crystal  symmetry  theory  result
AgC$_4$MgNa  R3m  r²SCAN  density 2.61 g/cm3; formation energy with respect to competing phases 495 meV per atom; cohesive energy E$_c$ 4.72 eV atom⁻¹
AsLiYb  P-62m  r²SCAN+rVV10  density 7.13 g/cm3; formation energy with respect to competing phases -48 meV per atom; cohesive energy E$_c$ 3.52 eV atom⁻¹; DOS(E$_F$) 0.13 per eV per atom
HgLi$_2$O$_2$  R-3  r²SCAN  density 6.16 g/cm3; formation energy with respect to competing phases 111 meV per atom; cohesive energy E$_c$ 3.23 eV atom⁻¹
AcIn$_3$  Pm-3m  r²SCAN  density 8.03 g/cm3; formation energy with respect to competing phases 72 meV per atom; cohesive energy E$_c$ 3.17 eV atom⁻¹; DOS(E$_F$) 0.56 per eV per atom
LiVF3  Pmn21  r²SCAN+U  density 3.36 g/cm3
GdN$_2$Y  R-3m  GGA-PBE  density 7.53 g/cm3; formation energy with respect to competing phases 3 meV per atom; cohesive energy E$_c$ 6.23 eV atom⁻¹; DOS(E$_F$) 0.02 per eV per atom
Cr$_5$RbSe$_6$Te$_2$  C2/m  r²SCAN  density 5.36 g/cm3; formation energy with respect to competing phases 7 meV per atom; cohesive energy E$_c$ 3.56 eV atom⁻¹
PdRb$_2$S$_4$Se$_2$  P4$_2$/m  r²SCAN+rVV10  density 3.91 g/cm3; formation energy with respect to competing phases 35 meV per atom; cohesive energy E$_c$ 3.28 eV atom⁻¹
F$_6$Mn$_2$Na  P4$_2$/mnm  GGA-PBE  density 3.47 g/cm3; formation energy with respect to competing phases 8 meV per atom; cohesive energy E$_c$ 4.27 eV atom⁻¹; DOS(E$_F$) 0.22 per eV per atom
O$_6$ScSn$_2$Ta  R3m  r²SCAN+rVV10  density 6.80 g/cm3; formation energy with respect to competing phases 127 meV per atom; cohesive energy E$_c$ 6.24 eV atom⁻¹
Cr$_3$K$_2$Mo$_3$Se$_6$  P-6  r²SCAN  density 5.30 g/cm3; formation energy with respect to competing phases 120 meV per atom; cohesive energy E$_c$ 3.89 eV atom⁻¹
Cs$_2$O$_6$PoU  Fm-3m  r²SCAN  density 7.91 g/cm3; formation energy with respect to competing phases 63 meV per atom; cohesive energy E$_c$ 4.85 eV atom⁻¹
Co$_5$F$_{12}$  P-1  r²SCAN+U  density 4.03 g/cm3; formation energy with respect to competing phases 67 meV per atom; DOS(E$_F$) 0.47 per eV per atom
NHCl  Cm  r²SCAN+rVV10  density 1.63 g/cm3; formation energy with respect to competing phases 329 meV per atom; cohesive energy E$_c$ 2.92 eV atom⁻¹
CoCsS$_2$  Immm  r²SCAN+rVV10  density 3.86 g/cm3; cohesive energy E$_c$ 3.84 eV atom⁻¹
ClCsORb$_2$  I4/mcm  GGA-PBEsol  density 3.72 g/cm3